HfLi3S8Y3 (R-3m) by DFT (r2SCAN) -> mean on-site interatomic force constant (IFC) for Li 17 N/m, mean on-site interatomic force constant (IFC) for Y 147 N/m, mean on-site interatomic force constant (IFC) for Hf 179 N/m, mean on-site interatomic force constant (IFC) for S 110 N/m
BaGaOP (P3m1) by DFT (r2SCAN) -> mean on-site interatomic force constant (IFC) for Ba 101 N/m, mean on-site interatomic force constant (IFC) for Ga 173 N/m, mean on-site interatomic force constant (IFC) for P 126 N/m, mean on-site interatomic force constant (IFC) for O 145 N/m
BF3Na2O4S (P-1) by DFT (r2SCAN) -> mean on-site interatomic force constant (IFC) for Na 49 N/m, mean on-site interatomic force constant (IFC) for B 573 N/m, mean on-site interatomic force constant (IFC) for S 1282 N/m, mean on-site interatomic force constant (IFC) for O 391 N/m, mean on-site interatomic force constant (IFC) for F 226 N/m
Tb2SnS5 (Pbam) by DFT (r2SCAN) -> mean on-site interatomic force constant (IFC) for Tb 120 N/m, mean on-site interatomic force constant (IFC) for Sn 170 N/m, mean on-site interatomic force constant (IFC) for S 118 N/m